First-principles data

We ran transition-state theory on rev-vdW-DF2//r2SCAN+rVV10 (no better than guessing on published processes) on the initial uptake of pentakis(dimethylamido)tantalum with no inhibitor on Cu(111) (bare) versus SiOCH, represented by methylated amorphous SiO$_2$ with 2.8 Si–CH$_3$ and 1.4 OH per nm² (p$_{precursor}$ = 10 Pa) (remark: this method missed its lab check on sticking probabilities; first steps on ideal surfaces, not a film's selectivity; one patch of a glass that a learned potential made; the slab may have a lower form; this approach missed its lab check on selectivity; uptake on Cu(111) may be too high) and found that its log10 of the ratio of the uptake rate on Cu(111) to that on SiOCH at 150 °C is -0.9, its log10 of the ratio of the uptake rate on Cu(111) to that on SiOCH at 250 °C is -1.8 and its log10 of the ratio of the uptake rate on Cu(111) to that on SiOCH at 350 °C is -2.2.